Relaxed structures from a DFT study of the reaction Me* + H* → CH4 (ligand's removal by adsorbed hydrogen; following CH4 → Me* + H*) on bare Co(0001)

They can include metastable forms and reference structures, such as a clean host or a free molecule. Learned potentials proposed many of the starting structures, and made any amorphous part.

A slab (CCo64H4, net moment 114.7 μB), relaxed in r2SCAN+rVV10 with the first 32 atoms held:
69
Lattice="9.8533 0 0 -4.9267 8.5332 0 0 0 20" pbc="T T F"
Co 0 1.422 6
Co 2.463 1.422 6
Co 4.927 1.422 6
Co 7.39 1.422 6
Co -1.232 3.555 6
Co 1.232 3.555 6
Co 3.695 3.555 6
Co 6.158 3.555 6
Co -2.463 5.689 6
Co 0 5.689 6
Co 2.463 5.689 6
Co 4.927 5.689 6
Co -3.695 7.822 6
Co -1.232 7.822 6
Co 1.232 7.822 6
Co 3.695 7.822 6
Co 1.232 0.711 8.001
Co 3.695 0.711 8.001
Co 6.158 0.711 8.001
Co 8.622 0.711 8.001
Co 0 2.844 8.001
Co 2.463 2.844 8.001
Co 4.927 2.844 8.001
Co 7.39 2.844 8.001
Co -1.232 4.978 8.001
Co 1.232 4.978 8.001
Co 3.695 4.978 8.001
Co 6.158 4.978 8.001
Co -2.463 7.111 8.001
Co 0 7.111 8.001
Co 2.463 7.111 8.001
Co 4.927 7.111 8.001
Co 0 1.423 10.054
Co 2.469 1.418 10.068
Co 4.915 1.42 10.066
Co 7.386 1.424 10.053
Co -1.235 3.561 10.055
Co 1.227 3.556 10.056
Co 3.693 3.56 10.056
Co 6.157 3.562 10.062
Co -2.466 5.701 10.078
Co -0.004 5.701 10.068
Co 2.463 5.689 10.055
Co 4.922 5.69 10.063
Co -3.69 7.819 10.076
Co -1.24 7.821 10.1
Co 1.22 7.82 10.066
Co 3.696 7.824 10.061
Co 1.211 0.735 11.97
Co 6.182 0.728 11.964
Co 8.621 0.704 11.978
Co 0.002 2.848 11.981
Co 2.465 2.844 11.974
Co 4.927 2.848 11.971
Co 7.381 2.852 11.979
Co -1.223 4.951 11.972
Co 1.231 4.982 11.972
Co 3.682 4.972 11.983
Co 6.155 4.973 12.01
Co 0.003 7.11 12.05
Co 2.464 7.112 11.969
Co 4.919 7.114 12.008
Co 3.694 0.716 12.052
Co -2.47 7.109 12.098
H 6.09 6.363 13.017
C -1.138 7.876 13.699
H 3.817 0.378 14.096
H -0.227 7.383 14.095
H -1.989 7.383 14.193

A slab (CCo64H4, net moment 114.7 μB), relaxed in r2SCAN+rVV10 with the first 32 atoms held:
69
Lattice="9.8533 0 0 -4.9267 8.5332 0 0 0 20" pbc="T T F"
Co 0 1.422 6
Co 2.463 1.422 6
Co 4.927 1.422 6
Co 7.39 1.422 6
Co -1.232 3.555 6
Co 1.232 3.555 6
Co 3.695 3.555 6
Co 6.158 3.555 6
Co -2.463 5.689 6
Co 0 5.689 6
Co 2.463 5.689 6
Co 4.927 5.689 6
Co -3.695 7.822 6
Co -1.232 7.822 6
Co 1.232 7.822 6
Co 3.695 7.822 6
Co 1.232 0.711 8.001
Co 3.695 0.711 8.001
Co 6.158 0.711 8.001
Co 8.622 0.711 8.001
Co 0 2.844 8.001
Co 2.463 2.844 8.001
Co 4.927 2.844 8.001
Co 7.39 2.844 8.001
Co -1.232 4.978 8.001
Co 1.232 4.978 8.001
Co 3.695 4.978 8.001
Co 6.158 4.978 8.001
Co -2.463 7.111 8.001
Co 0 7.111 8.001
Co 2.463 7.111 8.001
Co 4.927 7.111 8.001
Co 1.227 3.557 10.049
Co 3.695 3.557 10.049
Co 0.007 1.418 10.066
Co 2.461 1.421 10.085
Co 4.913 1.417 10.068
Co 7.387 1.43 10.056
Co -1.237 3.56 10.062
Co 6.157 3.562 10.062
Co -2.466 5.705 10.072
Co -0.009 5.688 10.06
Co 2.461 5.692 10.058
Co 4.93 5.688 10.06
Co -3.691 7.824 10.095
Co -1.241 7.824 10.097
Co 1.226 7.825 10.054
Co 3.696 7.825 10.053
Co 6.15 0.719 11.977
Co 8.627 0.72 11.974
Co -0.002 2.846 11.968
Co 4.927 2.845 11.97
Co 7.387 2.834 11.984
Co 2.462 2.889 11.962
Co -1.231 4.977 12.013
Co 1.223 4.981 11.974
Co 3.7 4.981 11.975
Co 6.155 4.977 12.015
Co 0.038 7.102 11.975
Co 2.462 7.114 11.98
Co 4.886 7.102 11.974
Co 1.24 0.706 12.052
Co 3.683 0.706 12.056
Co -2.464 7.128 12.106
H -2.463 5.623 13.049
C 2.46 0.117 13.708
H 1.576 0.663 14.097
H 3.343 0.663 14.099
H -2.468 7.671 14.21

A slab (CCo64H4, net moment 114.9 μB), relaxed in r2SCAN+rVV10 with the first 32 atoms held:
69
Lattice="9.8533 0 0 -4.9267 8.5332 0 0 0 20" pbc="T T F"
Co 0 1.422 6
Co 2.463 1.422 6
Co 4.927 1.422 6
Co 7.39 1.422 6
Co -1.232 3.555 6
Co 1.232 3.555 6
Co 3.695 3.555 6
Co 6.158 3.555 6
Co -2.463 5.689 6
Co 0 5.689 6
Co 2.463 5.689 6
Co 4.927 5.689 6
Co -3.695 7.822 6
Co -1.232 7.822 6
Co 1.232 7.822 6
Co 3.695 7.822 6
Co 1.232 0.711 8.001
Co 3.695 0.711 8.001
Co 6.158 0.711 8.001
Co 8.622 0.711 8.001
Co 0 2.844 8.001
Co 2.463 2.844 8.001
Co 4.927 2.844 8.001
Co 7.39 2.844 8.001
Co -1.232 4.978 8.001
Co 1.232 4.978 8.001
Co 3.695 4.978 8.001
Co 6.158 4.978 8.001
Co -2.463 7.111 8.001
Co 0 7.111 8.001
Co 2.463 7.111 8.001
Co 4.927 7.111 8.001
Co -0.008 1.414 10.083
Co 2.455 1.422 10.06
Co 4.921 1.423 10.054
Co 7.399 1.418 10.067
Co -1.234 3.557 10.054
Co 1.23 3.555 10.054
Co 3.692 3.561 10.055
Co 6.155 3.561 10.056
Co -2.463 5.692 10.062
Co -0.003 5.688 10.054
Co 2.46 5.7 10.066
Co 4.924 5.706 10.081
Co -3.708 7.819 10.074
Co -1.236 7.824 10.057
Co 1.237 7.82 10.061
Co 3.698 7.821 10.102
Co 1.259 0.733 12.01
Co 3.703 0.713 11.981
Co 6.129 0.726 11.96
Co -0.003 2.837 11.976
Co 2.454 2.847 11.978
Co 7.391 2.847 11.973
Co 4.927 2.853 11.982
Co -1.233 4.978 11.975
Co 1.228 4.976 11.971
Co 3.694 4.959 11.969
Co 6.157 4.971 11.979
Co -2.451 7.102 12.004
Co -0.005 7.107 11.964
Co 2.449 7.106 12.042
Co 8.601 0.722 12.062
Co 4.929 7.106 12.12
H -3.578 7.853 13.031
C 3.552 7.827 13.703
H 8.504 0.325 14.109
H 2.615 7.379 14.091
H 4.377 7.288 14.197

A slab (CCo64H4, net moment 114.7 μB), relaxed in r2SCAN+rVV10 with the first 32 atoms held:
69
Lattice="9.8533 0 0 -4.9267 8.5332 0 0 0 20" pbc="T T F"
Co 0 1.422 6
Co 2.463 1.422 6
Co 4.927 1.422 6
Co 7.39 1.422 6
Co -1.232 3.556 6
Co 1.232 3.556 6
Co 3.695 3.556 6
Co 6.158 3.556 6
Co -2.463 5.689 6
Co 0 5.689 6
Co 2.463 5.689 6
Co 4.927 5.689 6
Co -3.695 7.822 6
Co -1.232 7.822 6
Co 1.232 7.822 6
Co 3.695 7.822 6
Co 1.232 0.711 8.001
Co 3.695 0.711 8.001
Co 6.158 0.711 8.001
Co 8.622 0.711 8.001
Co 0 2.844 8.001
Co 2.463 2.844 8.001
Co 4.927 2.844 8.001
Co 7.39 2.844 8.001
Co -1.232 4.978 8.001
Co 1.232 4.978 8.001
Co 3.695 4.978 8.001
Co 6.158 4.978 8.001
Co -2.463 7.111 8.001
Co 0 7.111 8.001
Co 2.463 7.111 8.001
Co 4.927 7.111 8.001
Co -0.001 1.423 10.054
Co 2.469 1.418 10.067
Co 4.914 1.419 10.066
Co 7.386 1.424 10.053
Co -1.235 3.561 10.055
Co 1.227 3.556 10.056
Co 3.692 3.56 10.056
Co 6.157 3.562 10.062
Co -2.466 5.7 10.078
Co -0.005 5.701 10.068
Co 2.463 5.689 10.056
Co 4.921 5.689 10.063
Co -3.69 7.819 10.076
Co -1.24 7.82 10.101
Co 1.22 7.819 10.066
Co 3.695 7.823 10.061
Co 1.211 0.735 11.97
Co 6.182 0.728 11.964
Co 8.621 0.704 11.978
Co 0.002 2.848 11.981
Co 2.465 2.844 11.974
Co 4.926 2.847 11.971
Co 7.381 2.852 11.98
Co -1.223 4.951 11.972
Co 1.231 4.982 11.973
Co 3.682 4.971 11.983
Co 6.154 4.973 12.011
Co 0.003 7.11 12.05
Co 2.464 7.111 11.969
Co 4.919 7.113 12.008
Co 3.694 0.716 12.052
Co -2.471 7.109 12.098
H 6.091 6.363 13.018
C -1.137 7.876 13.699
H 3.818 0.378 14.095
H -0.226 7.383 14.094
H -1.987 7.384 14.193

A slab (CCo64H4, net moment 114.9 μB), relaxed in r2SCAN+rVV10 with the first 32 atoms held:
69
Lattice="9.8533 0 0 -4.9267 8.5332 0 0 0 22.5" pbc="T T F"
Co 0 1.422 6
Co 2.463 1.422 6
Co 4.927 1.422 6
Co 7.39 1.422 6
Co -1.232 3.555 6
Co 1.232 3.555 6
Co 3.695 3.555 6
Co 6.158 3.555 6
Co -2.463 5.689 6
Co 0 5.689 6
Co 2.463 5.689 6
Co 4.927 5.689 6
Co -3.695 7.822 6
Co -1.232 7.822 6
Co 1.232 7.822 6
Co 3.695 7.822 6
Co 1.232 0.711 8.001
Co 3.695 0.711 8.001
Co 6.158 0.711 8.001
Co 8.622 0.711 8.001
Co 0 2.844 8.001
Co 2.463 2.844 8.001
Co 4.927 2.844 8.001
Co 7.39 2.844 8.001
Co -1.232 4.978 8.001
Co 1.232 4.978 8.001
Co 3.695 4.978 8.001
Co 6.158 4.978 8.001
Co -2.463 7.111 8.001
Co 0 7.111 8.001
Co 2.463 7.111 8.001
Co 4.927 7.111 8.001
Co -0.009 1.414 10.083
Co 2.454 1.422 10.061
Co 4.92 1.423 10.054
Co 7.399 1.418 10.068
Co -1.235 3.557 10.055
Co 1.229 3.555 10.055
Co 3.692 3.561 10.055
Co 6.153 3.561 10.056
Co -2.464 5.692 10.062
Co -0.004 5.688 10.055
Co 2.459 5.7 10.065
Co 4.923 5.706 10.081
Co -3.709 7.819 10.074
Co -1.237 7.825 10.057
Co 1.236 7.82 10.061
Co 3.697 7.822 10.103
Co 1.258 0.733 12.01
Co 3.703 0.713 11.982
Co 6.128 0.726 11.96
Co -0.004 2.838 11.977
Co 2.454 2.847 11.979
Co 7.391 2.848 11.975
Co 4.926 2.853 11.983
Co -1.234 4.978 11.976
Co 1.228 4.977 11.973
Co 3.693 4.958 11.969
Co 6.157 4.971 11.98
Co -2.452 7.103 12.005
Co -0.005 7.107 11.964
Co 2.449 7.107 12.042
Co 8.601 0.722 12.062
Co 4.929 7.106 12.119
H -3.579 7.851 13.033
C 3.552 7.828 13.704
H 8.505 0.326 14.109
H 2.615 7.378 14.091
H 4.375 7.287 14.197
